{"compound": "Pb₂ZrTiO₆ (PZT 50/50)", "space_group": "R3m", "system": "under biaxial strain of -1% in the (0001) plane", "method": "DFT-PBE", "effective mass of electrons [m_e]": 1.35}
{"compound": "InAl₃P₂As₂", "space_group": "Pm", "system": "under biaxial strain of +0.8% in the (001) plane", "method": "PBE+D3(BJ)", "effective mass of electrons [m_e]": 0.33}
{"compound": "BiAl3O6", "space_group": "Cm", "method": "DFT-PBEsol", "remark": "doubtful", "effective mass of electrons [m_e]": 0.95}
{"compound": "Mg₂ZnO₃", "space_group": "C2/m", "system": "under biaxial strain of -2% in the (010) plane", "method": "DFT-PBEsol", "effective mass of electrons [m_e]": 0.30}